Calculated properties

Na3SbS4 (I-43m), +2% uniaxial strain along [111], other dimensions held | HSE06@PBE | calculated smallest direct gap 2.991 eV
TaTiSi2 (Cmmm), +0.8% biaxial strain in the (010) plane | PBE | density of states within about 0.2 eV of the Fermi level 0.512 states/eV per atom